DFT results

Crystal  Space group  System  Functional  Vacuum work function [eV]
Ti3Ru6AlSi2  Immm  (110) surface  r2SCAN meta-GGA  3.9